Within r2SCAN+rVV10, a surface Al atom (bonded to 6 Ni and 4 Al, and to Mg of the adsorbate; 0.1 Å below the adsorbate-free surface's top heavy atom) beside adsorbed MgCp2 (with a ligand detached from its metal) on clean (110) surface of NiAl (coverage 1.08 per nm²) (remark: partly dissociated, with a bond stretched by over 18%) is found to have a shortest Al–Ni bond length of 2.44 Å, a maximum Al–Ni bond length of 2.51 Å, a smallest bonded Al–Al distance of 2.82 Å, an Al-Al bond length (max) of 2.92 Å and an aluminum–magnesium bond distance to the adsorbate of 2.93 Å.